{"formula": "amorphous oxide of In and Ga in the atomic ratio 3:1", "case": "In atom (bonded to 6 O; 2.52 Å from the defect) at interstitial H (charge +1; as a hydroxyl; nearest metals Ga at 2.4 Å, In at 2.5 Å, Ga at 2.5 Å, In at 2.5 Å and In at 2.6 Å)", "xc": "HSE06 on r²SCAN geometries", "remark": "such values missed their lab check, which had only other elements; a learned potential made the glass; the structure isn't a minimum in HSE06", "¹¹⁵In quadrupolar coupling constant C_Q [MHz]": -206}
{"formula": "CsCl-type TlCa", "case": "relaxed using the r2SCAN functional", "xc": "r²SCAN with spin–orbit coupling", "ρ₀ × λ, isotropic constant electron mean free path [×10⁻¹⁶ Ω m²]": 13.1}
{"formula": "Mo/o-Hf₀.₅Zr₀.₅O₂/Mo stack in short circuit ((001)-oriented Pca2_1 film, (110)-oriented metal)", "case": "8 cation planes thick, ordered alloy, bcc Mo strained to fit the film, abrupt single-domain model, polarization counted from cubic fluorite, polarized from bottom to top, with one O vacancy between cation planes 6 and 7 from the bottom, on a site that is fourfold in the bulk, one per 79 Å², neutral cell, planes counted from the interface that the polarization points away from", "xc": "r²SCAN+rVV10", "remark": "not checked against measurements", "ΔE_band relative to EF at cation plane no. 1 (defective − defect-free) [eV]": -0.01, "ΔE_band relative to EF at cation plane no. 2 (defective − defect-free) [eV]": -0.03, "ΔE_band relative to EF at cation plane no. 3 (defective − defect-free) [eV]": -0.04, "ΔE_band relative to EF at cation plane no. 4 (defective − defect-free) [eV]": -0.06, "ΔE_band relative to EF at cation plane no. 5 (defective − defect-free) [eV]": -0.08, "ΔE_band relative to EF at cation plane no. 6 (defective − defect-free) [eV]": -0.03}
{"formula": "the aqueous cleavage of the Si-Si bond of Si(OH)-Si across the dimer of a nine-atom cage cut from Si(100) and capped with H (a cluster model of silicon) by F⁻", "case": "3 further explicit waters, etchant at 1 mol/L, associative path", "xc": "ωB97M-V/C-PCM//B3LYP-D4", "remark": "this method missed its lab check; the change with temperature is unreliable", "log10 of the Eyring rate constant per bond (s⁻¹) at 80 °C and 1 M etchant": 1.0}
{"formula": "ZrSi₂ (zirconium disilicide)", "sg": "Cmcm, orthorhombic", "xc": "RPBE", "remark": "not checked against measurements", "Schottky disorder energy per formula unit, well-separated vacancies [eV]": 3.05, "E_f of an antisite pair at infinite separation [eV]": 5.38, "Zr Frenkel defect formation energy per pair, non-interacting limit [eV]": 6.82, "Si Frenkel defect formation energy per pair, non-interacting limit [eV]": 3.84}
{"formula": "gas-phase reaction Ir(MeCp)(cod) → Ir(cod) + MeCp", "case": "cod: 1,5-cyclooctadiene", "xc": "a collision-limit estimate on PBE0-D3(BJ) with Lindemann falloff", "remark": "not checked against measurements", "log10 of the upper-bound rate coefficient in s⁻¹ (300 °C, 100 Pa N₂ buffer gas)": -20.9}
{"formula": "4H-SiC", "sg": "P63mc", "case": "Nb on C's site, 4H polytype, quasi-cubic (k) C site, charge +2, 1 unpaired electron, Nb relaxed off the site", "xc": "PBEsol (partly with r²SCAN force constants) + T-matrix", "remark": "not checked against measurements; the defect's scattering is probably a little low; a weak resonance can come from the cell's size; leaves out scattering by the defect's spin or reorientation; from a small supercell, whose images affect the defect strongly", "ν_res for phonon scattering [THz]": 4.2}
{"formula": "Gd-doped zinc-blende GaN (25% of cations replaced)", "case": "fully relaxed, single Ga₃₆Gd₁₂N₄₈ SQS", "xc": "HSE06 on r²SCAN+rVV10 geometries", "remark": "not checked against measurements; 4f levels left out", "valence band offset relative to the wurtzite phase (anion-aligned) [eV]": -0.02, "CBM offset from the wurtzite phase with alignment at the anions [eV]": -0.13}